{"formula": "LiAg3Cl4", "sg": "C2/m", "case": "under biaxial strain of +3% in the (001) plane", "xc": "PBE", "strain energy [meV atom⁻¹]": 3.368, "mean in-plane normal stress in the tension-positive convention [GPa]": 0.974}
{"formula": "ScZnInO4", "sg": "R3m", "case": "under biaxial strain of +3% in the (0001) plane", "xc": "LDA", "strain energy [meV atom⁻¹]": 21.15, "mean in-plane normal stress in the tension-positive convention [GPa]": 8.631}
{"formula": "wurtzite gallium arsenide", "case": "under biaxial strain of -3% in the (0001) plane", "xc": "MS2", "strain energy [meV atom⁻¹]": 23.78, "mean in-plane normal stress in the tension-positive convention [GPa]": -5.787}
{"formula": "WMoCo2Al4", "sg": "Pmm2", "case": "+1% biaxial strain in (001), no Poisson relaxation", "xc": "PET-OMat-S (machine-learned potential)", "remark": "not the ground state", "strain energy [meV atom⁻¹]": 2.961, "mean in-plane normal stress in the tension-positive convention [GPa]": 3.322}
{"formula": "GeSiS4", "sg": "I-4", "case": "+1.2% uniaxial strain along [110]", "xc": "WC", "strain energy [meV atom⁻¹]": 0.181, "applied uniaxial stress (σ > 0 for tension) [GPa]": 0.208}
{"formula": "Sn3SiGe2", "sg": "Imm2", "case": "under biaxial strain of +2% in the (001) plane", "xc": "PBEsol", "strain energy [meV atom⁻¹]": 5.461, "mean in-plane normal stress in the tension-positive convention [GPa]": 1.605}
{"formula": "InScAl2O6", "sg": "P21/c", "case": "under biaxial strain of -0.5% in the (001) plane", "xc": "r2SCAN", "strain energy [meV atom⁻¹]": 0.506, "mean in-plane normal stress in the tension-positive convention [GPa]": -1.512}
{"formula": "TiMoAl6", "sg": "P4/mmm", "case": "+2% [001] uniaxial strain, lateral dimensions fixed", "xc": "EAM (force field)", "remark": "doubtful: it relaxed to a cell whose proportions differ from the given one's by over 8%", "strain energy [meV atom⁻¹]": 1.285, "applied uniaxial stress (σ > 0 for tension) [GPa]": 1.145}